DFT results

near-interfacial arsenic vacancy in the Al2O3/In0.5Ga0.5As(110) system, depth 7.1 Å into In0.5Ga0.5As from interface 1 (top In0.5Ga0.5As(110)/Al2O3 interface), bonded to 2 Ga and 2 In
functional: HSE06 hybrid DFT
remark: one site in one model
net spin moment, q = -3: 0.00 μB
shortest Ga–In separation across the vacancy, charge state -3: 2.67 angstrom